With r²SCAN, we obtain for TaMoWReSe8 (Pmm2) (remark: doubtful: it includes the strain energy of another functional's geometry) an energy of formation of -0.61 eV/atom. Calculations on Ni substituting for Fe (site 3 of 5) in Fe14AlSi (P4/mmm) (1 in 28) with SevenNet-0 (machine-learned potential) yield a substitution energy of 0.14 eV. Calculations on phosphorus on the oxygen site (P_O) (site 1 of 4) in TiZr2GeO8 (Cmm2) (substituted fraction x = 1/16) with WC yield a net spin moment of the cell of 1 μB and a largest spin moment on one atom of 0.630 μB. Calculations on Co3AlMo2Ti6 (Cmmm) with EAM (force field) yield a volume of 15.7 Å³/atom. With PBEsol, we obtain for a neutral thallium antisite on the chlorine site (Tl_Cl) (site 1 of 2) in Tl2CuAgCl6 (I4/mmm) (30-atom simulation cell) a density of states within about 0.4 eV of the Fermi level of 0.257 states/eV per atom. Calculations on Ir2LaSrGe4(0 1 0) surface (Amm2) (d_slab = 4.4 Å) with r²SCAN yield a density of states within about 0.2 eV of the Fermi level of 0.528 states/eV per atom. Calculations on gold on the silver site (Au_Ag) (5-fold site) in Ag2S2O7 (P-1) (substituted fraction x = 1/8) with TASK yield a computed widest gap near the Fermi level of 3.422 eV and a computed gap between filled and empty levels of 3.422 eV. Calculations on indium on the vanadium site (In_V) in tetragonal zircon VBiO4 (I4_1/amd) (substituted fraction x = 1/6) with WC (remark: doubtful: it includes the strain energy of another functional's geometry) yield a substitution energy of 8.26 eV. Calculations on sulfur on the selenium site (S_Se) (site 2 of 3) in BiY6Se5 (C2/m) (substituted fraction x = 1/15) with HSE06 yield a density of states within about 0.4 eV of the Fermi level of 0.387 states/eV per atom. With PBEsol, we obtain for Cu2Au4Ba3 (C2/m) a density of states within about 0.2 eV of the Fermi level of 0.400 states/eV per atom. With HSEsol, we obtain for BiFeLaBaO6 (Cm) a largest spin moment on one atom of 4.029 μB. Calculations on ordered VSe0.25S1.75 (P3m1) with rVV10 yield a density of 3.884 g/cm³, a mean distance to the nearest neighbour of 2.379 Å, a lattice constant a of 6.527 Å, a lattice constant c of 5.879 Å, a mean distance from Se to its 3 nearest neighbours of 2.524 Å and a mean distance from S to its 3 nearest neighbours of 2.374 Å. Calculations on Ru2EuAs2(1 0 1) surface (I4/mmm) (d_slab = 7.7 Å) with HSE06 yield a computed band gap of 0.00 eV. With r²SCAN, we obtain for the (110) surface of Rb2TcBr2I4 (C2/m) (12.3 Å film) a density of states within about 0.2 eV of the Fermi level of 1.410 states/eV per atom. Calculations on Cu4Ti(0 0 1) surface (Pnma) (d_slab = 12.8 Å) with PBEsol yield a surface energy of 2.14 J/m2. Calculations on a neutral calcium interstitial (Ca_i) in CdCaRb2F6 (Fm-3m) (40-atom simulation cell) with r²SCAN yield a net spin moment of the cell of 0.000 μB and a largest spin moment on one atom of 0.000 μB. Calculations on BaSrNi2Zn2Ge4 (C222) with r²SCAN yield an energy of formation of -0.41 eV/atom. Calculations on Al2GaCuRh2Hf3(0 1 0) surface (Amm2) (d_slab = 6.2 Å) with r2SCAN+SOC (remark: doubtful: it includes the strain energy of another functional's geometry) yield a surface energy of 2.31 J/m2. With r²SCAN, we obtain for Hg substituting for In in La4RhIn (C2/c) (1 in 4) a lattice constant a of 9.017 Å, a lattice constant b of 14.56 Å, a lattice constant c of 6.275 Å, a mean distance from the doped site to its 10 nearest neighbours of 3.481 Å and a change in volume per atom of -0.585 %. Calculations on a neutral Ge vacancy (site 2 of 2) in 4H-GeC (P63mc) (32-atom cell, C-rich) with SevenNet-l3i5 (machine-learned potential) yield a defect formation energy of 6.34 eV. Calculations on the neutral nitrogen interstitial (N_i) in Fe4LaSr3O12 (Im-3m) (40-atom supercell, referenced to the pure elements) with r²SCAN yield a defect formation energy of 5.48 eV. Calculations on K4Pt2TeSe3 (Cm) with PBEsol (remark: doubtful) yield a mean electron mass of 0.45 m_e. Calculations on MoZrO4(1 1 0) surface (I4_1/amd) (d_slab = 3.5 Å) with HSE06 yield an ionization energy of 4.41 eV. Calculations on CoNbGe (P6_3mc) with MACE-MPA-0 (machine-learned potential) yield a bulk modulus of 208 GPa. Calculations on InFeTi2 (P-1) with HSE06 yield a density of states within about 0.4 eV of the Fermi level of 0.454 states/eV per atom. With r2SCAN+D3(BJ), we obtain for a sheet of LuInI6 (C2) (1 layer) an electron affinity of 4.53 eV. With HSE06, we obtain for YAlGe2O7 (C2) a computed widest gap near the Fermi level of 5.610 eV and a computed gap between filled and empty levels of 5.610 eV. Calculations on CoBiO3(0 0 1) surface (Pnma) (d_slab = 10.6 Å) with HSE06 yield a mean distance to the nearest neighbour of 1.946 Å, a distance between the film's outermost nuclei of 9.537 Å and a shortest distance between two atoms of 1.783 Å. With r²SCAN, we obtain for a neutral Ti vacancy (14-fold site) in Ti4ZnN2 (Cmcm) (42-atom cell, from the pure elements) a defect formation energy of 3.49 eV. Calculations on Cr3V5 (P4/mmm) with r²SCAN yield a lattice constant a of 2.913 Å, a lattice constant c of 11.73 Å, a density of 6.855 g/cm³, a mean distance to the nearest neighbour of 2.494 Å and a shortest distance between two atoms of 2.482 Å. With r2SCAN+rVV10, we obtain for Sc3GaO (Cmcm) a density of states within about 0.4 eV of the Fermi level of 0.626 states/eV per atom. Calculations on Hf substituting for Ti in TiSiC2 (Pmc21) (1 in 8) with MACE-MPA-0 (machine-learned potential) yield a substitution energy of -0.10 eV.